{"formula": "L12 CoNi3(110)", "xc": "DFT (r2SCAN)", "surface energy γ [J/m^2]": 2.50}
{"formula": "Ba4IrO6", "sg": "R-3c", "xc": "DFT (r2SCAN)", "maximum local magnetic moment [μ_B]": 0.46, "μ0M [T]": 0.00, "energy of the lowest non-ferromagnetic order relative to the ferromagnetic state [meV per magnetic atom]": -3}
{"formula": "xenotime-type scandium arsenate(100)", "xc": "HSE06, as a correction to r2SCAN+rVV10", "ionization energy I from DFT-HSE06 [eV]": 9.25, "electron affinity (EA) from the HSE06 hybrid functional [eV]": 3.21}
{"formula": "SrMg8Zn3Te12", "sg": "P1", "xc": "DD-r2SCANH with spin-orbit coupling", "calculated energy gap [eV]": 3.22}
{"formula": "GdNi2Hg", "sg": "Pmma", "xc": "DFT (r2SCAN)", "B0 [GPa]": 104}
{"formula": "SrIn2O4", "sg": "Pnma", "case": "Mo on In's site", "xc": "the study of a defect (r2SCAN, against HSE06's band edges)", "ΔHf of the defect at EF = E_VBM + Eg/2 in its most favorable growth limit [eV]": -1.17}
{"formula": "CdGa4P4S", "sg": "R3m", "case": "(11-20) surface", "xc": "DFT (r2SCAN)", "surface energy γ [J/m^2]": 0.78}
{"formula": "double perovskite Sr2ScSbO6", "sg": "P21/c", "xc": "G0W0 from r2SCAN", "calculated direct–fundamental quasiparticle gap difference (G₀W₀, electron–hole interaction neglected) [eV]": 0.00}